DFT results

| Crystal | Space group | Theory | Computed minimum direct energy gap [eV] |
|---|---|---|---|
| triclinic Zn3CdSSe2Te | P1 | r²SCAN0 | 2.926 |